First-principles data

An oxygen vacancy defect in quartz (silica) in #154 (at the defect's most favorable μ limit) was studied in r²SCAN with HSE06 band edges (remark: further charges may be stable), where its formation energy at the VBM for charge state +2 equals -3.76 eV, its formation energy at the VBM for charge state +1 equals -0.67 eV and its formation energy at the VBM for charge state 0 equals 1.08 eV.

A bismuth vacancy defect in Rb3Ac2BiS6 in #12 (at the defect's most favorable μ limit) was studied in r²SCAN+rVV10 with HSE06 band edges, where its formation energy at the VBM for charge state -3 equals 7.12 eV.